{"formula": "Co2Pt4Ni3", "sg": "C2/m", "xc": "PET-OMat-S (machine-learned potential)", "bulk modulus [GPa]": 193}
{"formula": "Ba2Au intermetallic", "sg": "Fd-3m", "xc": "DFT-HSE06", "theoretical band gap [eV]": 0.00}
{"formula": "MoWS3Se", "sg": "C2/m", "xc": "DFT (LDA)", "electron effective mass [electron masses]": 0.57}
{"formula": "Hg3SSe2", "sg": "Cmc2_1", "case": "(100) facet, 6.4 Å thick", "xc": "DFT-r2SCAN", "mean distance to the nearest neighbour [Å]": 2.590, "distance between the film's outermost nuclei [Å]": 4.596, "shortest distance between two atoms [Å]": 2.580}
{"formula": "La2Zn3InAl4 intermetallic", "sg": "P-4m2", "case": "neutral In-on-Zn antisite (InZn) (4-fold site), 30 atoms per supercell, pure elements as reference", "xc": "DFT-HSE06", "remark": "doubtful: it includes the strain energy of another functional's geometry", "formation energy [eV]": 0.26}
{"formula": "TaC", "sg": "I4/mmm", "case": "neutral C vacancy, under -1.6% of biaxial strain in the (001) plane, 32-atom cell, C-rich", "xc": "r2SCAN+rVV10", "remark": "doubtful: it includes the strain energy of another functional's geometry", "formation energy [eV]": 0.60}
{"formula": "InSnS2Br", "sg": "P2_1/m", "case": "2D slab, 1 layer thick", "xc": "MS0", "theoretical smallest direct gap [eV]": 2.183}
{"formula": "manganese nickel silicide Mn2Ni3Si", "sg": "P6_3/mmc", "xc": "DFT-HSE06", "density of states within about 0.4 eV of the Fermi level [states/eV per atom]": 0.321, "spin polarisation near the Fermi level [%]": 4.16, "largest spin moment on one atom [μB]": 4.234}
{"formula": "antimony sulfoiodide", "sg": "C2/m", "xc": "r2SCAN+D3(BJ)-ATM", "theoretical widest gap near the Fermi level [eV]": 1.653, "theoretical gap between filled and empty levels [eV]": 1.653, "observed": "SbSI (paraelectric, Pnma): optical gap = 1.95 eV (300 K, optical absorption edge)"}
{"formula": "hafnium titanium arsenide Hf3TiAs4", "sg": "P3m1", "case": "(11-20) facet, 3.7 Å thick", "xc": "DFT-HSE06", "remark": "doubtful: it includes the strain energy of another functional's geometry", "surface energy [J/m²]": 1.07}
{"formula": "CuAl2-type iron digermanide", "case": "substitutional Sb on the Fe site (SbFe), substituted fraction x = 1/8", "xc": "DFT-r2SCAN", "lattice constant a [Å]": 6.089, "lattice constant c [Å]": 5.065, "mean distance from the doped site to its 10 nearest neighbours [Å]": 2.799, "change in volume per atom [%]": 9.020}
{"formula": "C14 Laves phase Mg2Ba", "case": "substitutional La on the Ba site (LaBa), substituted fraction x = 1/12", "xc": "optB88-vdW", "density of states within about 0.4 eV of the Fermi level [states/eV per atom]": 0.868}
{"formula": "CdCu2GeS3Te", "sg": "Cm", "case": "(010) facet, 11.9 Å thick", "xc": "DFT-PBEsol", "ionization energy [eV]": 5.40}
{"formula": "RuIr2Co2 intermetallic", "case": "(0001)-oriented slab, thickness ≈ 10 Å, indices referred to the ordered cell, Rh substituted for the outermost Ir", "xc": "DFT-r2SCAN", "magnetic moment [μB per atom]": 1.29}
{"formula": "TaW4 intermetallic", "sg": "I4/m", "xc": "DFT-r2SCAN", "formation energy [eV per atom]": -0.08}
{"formula": "Cs5HF4", "sg": "I4/m", "case": "(110) facet, 13.4 Å thick", "xc": "HSE12s", "theoretical band gap [eV]": 3.20}
{"formula": "Cd4HgSTe4", "sg": "R3m", "case": "(11-20) surface, 9.0 Å film", "xc": "DFT-r2SCAN", "surface energy [J/m²]": 0.21}
{"formula": "LaTaN2O", "sg": "Pbcm", "case": "neutral Ta vacancy, 40-atom cell, from the pure elements", "xc": "DFT-PBEsol", "formation energy [eV]": 13.29}
{"formula": "Hf5Ge3", "sg": "P63/mcm", "case": "W substituting for Hf (8-fold site), 1 in 20", "xc": "SG4", "remark": "doubtful: it includes the strain energy of another functional's geometry", "substitution energy [eV]": 0.98}
{"formula": "BaCaZn intermetallic", "sg": "P4/mmm", "xc": "DFT-r2SCAN", "lattice constant a [Å]": 3.928, "lattice constant c [Å]": 14.27}
{"formula": "IrSn2", "sg": "Fm-3m", "case": "Zr substituting for Ir, 1 in 8", "xc": "DFT (LDA)", "density of states within about 0.4 eV of the Fermi level [states/eV per atom]": 0.460}
{"formula": "A15 Nb3Si", "sg": "Pm-3n", "case": "Au substituting for Si, 1 in 8", "xc": "DFT-r2SCAN", "density of states within about 0.4 eV of the Fermi level [states/eV per atom]": 0.971}
{"formula": "Sr2Ga3Al intermetallic", "sg": "P-6m2", "case": "neutral vacancy on the Al sublattice (VAl), 24 atoms per supercell", "xc": "DFT-r2SCAN", "mean outward shift of the defect site's first shell of neighbours [Å]": 0.085, "largest shift of a host atom [Å]": 0.085}
{"formula": "Au2Ag3", "sg": "C2/m", "xc": "PET-OMAD-S (machine-learned potential)", "volume [Å³ per atom]": 16.7}
{"formula": "CrBaSeO6", "sg": "C2", "xc": "DFT-r2SCAN", "lattice constant a [Å]": 5.061, "lattice constant b [Å]": 8.507, "lattice constant c [Å]": 5.769}
{"formula": "KNa3Ag2SbBi", "sg": "Pm", "xc": "SevenNet-l3i5 (machine-learned potential)", "transverse speed of sound in a polycrystal [km/s]": 1.338, "elastic Debye temperature [K]": 144.3}
{"formula": "TiV13Co2 intermetallic", "sg": "Imma", "case": "intermediate pair", "xc": "DFT-HSE06", "remark": "doubtful: it includes the strain energy of another functional's geometry", "interaction energy of the pair (negative for attraction) [eV]": -0.328}
{"formula": "SnSTe", "sg": "R3m", "case": "neutral vacancy on the S sublattice (VS) (site 1 of 2), 24 atoms per supercell", "xc": "DFT-r2SCAN", "mean outward shift of the defect site's first shell of neighbours [Å]": -0.050, "largest shift of a host atom [Å]": 0.465}
{"formula": "YAu", "case": "(100) film, about 11 Å thick, with Ag for the outermost Au", "xc": "BEEF-vdW", "density of states within about 0.2 eV of the Fermi level [states/eV per atom]": 0.771}
{"formula": "barium molybdenum tungsten selenide Ba2MoW5Se6", "sg": "Pm", "xc": "vdW-DF-cx", "theoretical band gap [eV]": 0.00}
{"formula": "Co5Pt7 intermetallic", "sg": "Cm", "xc": "PBEsol+DMFT", "largest lasting moment of a d shell in the paramagnet [μB]": 1.323, "largest instantaneous moment of a d shell [μB]": 1.808}
{"formula": "Ag5F3Br2", "sg": "C2/m", "case": "(100) surface, 10.3 Å film", "xc": "DFT-HSE06", "theoretical smallest direct gap [eV]": 1.537}